Q: What does DFT-r2SCAN give for an O atom (bonded to 2 In and 1 Zn; 2.99 Å from the defect) at an O vacancy with one H 2.7 Å away (charge -1; as H on metal; the missing O was bonded to 2 In and 2 Zn; the metals nearest to the vacant site are In at 1.7 Å, Zn at 1.9 Å, In at 2.0 Å, Zn at 2.7 Å and Ga at 3.6 Å) in a-In–Ga–Zn–O with cation ratio In:Ga:Zn = 5:1:6 (remark: not checked against measurements; a learned potential made the glass; it may ionize in a larger cell; metals trap two of the electrons, and in HSE06 such forms are almost never as stable as charge +1; without the cell's charged background, about 0.2 eV higher per unit of positive charge; with the core hole its sign may differ)?
A: The initial-state O 1s core-level shift (CLS) from the mean O binding energy in the defect-free film is -0.25 eV and the O 1s binding energy shift without final-state effects, relative to the same atom in the absence of the defect is -0.32 eV.

Task: estimate the RPBE on rescaled rev-vdW-DF2 geometries result for substitutional Ni on the Ti site 1.0 Å below the Si-terminated C49-TiSi2(021) surface (axis setting a < c < b) (remark: the same calculation in rev-vdW-DF2 missed its lab check on pure metals; the real surface would probably be partly covered by its own adatoms).
Answer: substitutional formation energy referenced to ferromagnetic solid Ni and to solid Ti 1.16 eV and energy of segregation from the corresponding site 4.5 Å deep to this site (negative if favorable) -1.19 eV

Q: What does PBE0-D3(BJ)//ωB97X-D3(BJ) give for the reactant complex of the gas-phase ligand exchange WH2Cp2 + Al(N(CH3)2)3 → WH(N(CH3)2)Cp2 + AlH(N(CH3)2)2 (singlet) (remark: not checked against measurements)?
A: The enthalpy relative to the separated reactants at 298 K is -61.6 kJ/mol.

Q: What does HISS give for nitrogen on the oxygen site near the interface of a-HfO2 on a-InGaZn4O7 (4.0 Å into the amorphous InGaZn4O7 from interface 2, at a site bonded to 1 Ga + 2 Zn, Fermi level at the VBM of amorphous InGaZn4O7, against N2 molecules and O2 molecules) (remark: one site in one model; not converged with the cell's size; not checked against measurements)?
A: The formation energy for a defect charge of +2 is -0.39 eV and the formation energy for a defect charge of -1 is 7.32 eV.

Task: estimate the harmonic transition-state theory on optB88-vdW//rev-vdW-DF2 result for C–H bond scission in adsorbed ethylcyclopentadienyl to give cyclo[C(CHCH3)CHCHCHCH]* + H* on Rh(100) (remark: the same calculation in rev-vdW-DF2 missed its lab check on barriers).
Answer: log10 kf(200 °C) in s⁻¹ 10.3, log10 kf(300 °C) in s⁻¹ 10.6, log10 kf(400 °C) in s⁻¹ 10.9 and 300 °C reverse rate constant per site at unit coverages, log10(k/s⁻¹) 6.5

Q: What does B3LYP-D4/C-PCM with no outer waters give for the [AsO2(C2O4)(OH)]²⁻ anion in water (distorted tetrahedral, singlet, ligand bound by 1 carboxyl O; ligand, in any protonation state: oxalate)?
A: The highest harmonic vibrational frequency is 3736 cm⁻¹.

Task: estimate the r²SCAN-D4//ωB97X-D3(BJ) result for hmds⁻ formation by dissociative electron attachment to gas-phase SnH3(hmds), with neutral SnH3 as co-fragment (hmds: bis(trimethylsilyl)amido) (remark: not checked against measurements).
Answer: thermochemical threshold at 0 K 0.66 eV

Task: estimate the r²SCAN+rVV10 result for enol-Hacac adsorbed on clean IrO2(110) (associative (non-dissociative) adsorption at 0.83 nm⁻²) (remark: this method missed its lab check; the thin slab distorts; at best metastable, as a reacted form is lower in r2SCAN+rVV10).
Answer: ΔE_ads (negative means binding) -3.63 eV

Task: estimate the DFT-r2SCAN result for an aluminum atom occupying an yttrium lattice site in cubic yttrium(III) oxide in No. 206 (6-coordinate Y site, mean Y–O bond length 2.28 Å, spin-only moments 0 μB (charge 0) and 1 μB (charge -1)) (remark: from an extrapolated curve; such values missed their lab check).
Answer: Franck–Condon shift dFC in charge state -1, from the geometry of charge state 0 1.05 eV and Huang–Rhys factor for lattice relaxation after the charge-state change 0 → -1, evaluated in charge state -1 28

Task: estimate the DFT-PBEsol result for substitutional Mn on the Si sublattice at the Σ5 (310)/[001] STGB in fluorite CoSi2 (Γ = 1/0.89 atoms/nm²) (remark: not checked against measurements; the fracture surfaces are metastable).
Answer: ΔW_sep per solute atom (Rice-Wang), solute at the most stable site of either fracture surface, negative for embrittlement -1.59 eV

Q: What does RPBE//rev-vdW-DF2 give for the reaction NH* + O* → OH* + N* on Al/Ru-terminated RuAl(110)?
A: The activation energy relative to the separately adsorbed reactants is 1.35 eV.

Q: What does DFT-HSE06 give for a nickel atom occupying a tin lattice site in rutile stannic oxide (total magnetization (μB): 0 for q = 0, 1 for q = -1, metastable minimum for q = -1) (remark: from an extrapolated curve; such barriers missed their lab check, and real ones can be far lower)?
A: The classical barrier to electron trapping by the defect in charge state 0, from configuration-coordinate curves is 0.10 eV.